{"compound": "adsorbed RuH(PF₃) on the Ru/Si-terminated (110) surface of CsCl-type RuSi", "method": "rev-vdW-DF2", "nearest surface Si distance from adsorbate Ru [angstrom]": 2.29, "shortest bond from adsorbate Ru to surface Ru [angstrom]": 2.77, "nearest surface Ru distance from adsorbate H [angstrom]": 1.73, "r(Ru–P) within the adsorbate [angstrom]": 2.20, "r(F–P) within the adsorbate [angstrom]": 1.59, "r(Ru–H) within the adsorbate [angstrom]": 1.84}